First-principles data

A surface Ti atom (bonded to 5 N, and to N of the adsorbate; level with the adsorbate-free surface's top heavy atom; one of 3 alike) beside reacted Sn(NMe2)4 (split into C6H18N3Sn (on Ti) and C2H6N (on Ti)) on bare TiN(100) (coverage 0.86 per nm²) was studied in r2SCAN+rVV10 (remark: other products may be lower), where its shortest bond length Ti-N equals 2.10 Å, its longest bond length Ti-N equals 2.14 Å and its bond length Ti-N (to the adsorbate) equals 2.25 Å.